First-principles data

compound; symmetry; case; theory; remark; electron work function [eV]
(100)-oriented orthorhombic ThFe₂CSi surface; Cmcm; 7.7 Å slab; r2SCAN+rVV10; doubtful; 4.16
Ta₂O₅ (tantalum oxide); -; slab model of the (010) surface, about 13 Å thick, with sulfur in place of the outermost oxygen; DFT (PBEsol); -; 4.24
CoAg; R-3m; (11-20) surface, 9.5 Å film; DFT (PBE); -; 4.19
tetragonal Ru₂Al₃ intermetallic; I4/mmm; (001)-oriented surface, 14.3 Å slab; DFT (PBEsol); -; 3.33
hexagonal LuAl₃ intermetallic; P6₃/mmc; (0001)-oriented surface, 9.2 Å slab; r2SCAN+D4; -; 4.08
monoclinic AuInSn intermetallic; C2/m; (001)-oriented surface, 11.6 Å slab; DFT-LDA; -; 4.37
LuGa₃ intermetallic; -; slab model of the (111) surface, about 10 Å thick, with aluminum in place of the outermost gallium; DFT (PBE); -; 4.19
TaAsP; -; (100) film, about 12 Å thick (on the ordered crystal's own axes), with Si for the outermost As; DFT (PBEsol); -; 4.49